Simulation summary

Ti₂CoNiSi₂ (space group Pmn2₁, No. 31) by DFT-PBE → V/N 13.1 Å^3/atom